Computed values

LDA gives Mg2Pd (space group Fm-3m) an elastic stiffness constant C44 of 16.33 GPa, a VRH Poisson's ratio of 0.353, a longitudinal sound velocity vl (polycrystalline) of 4.634 km/s, a S-wave velocity of the polycrystalline material of 2.211 km/s and a ΘD (elastic) of 273.9 K. PBEsol gives Ce2S2Te (space group P-3m1, trigonal) an elastic stiffness constant C44 of 38.99 GPa, a highest spin magnetic moment among all atomic sites of 0.914 μB, a VRH Poisson's ratio of 0.293, a longitudinal sound velocity vl (polycrystalline) of 4.027 km/s, a S-wave velocity of the polycrystalline material of 2.179 km/s and a ΘD (elastic) of 240.9 K.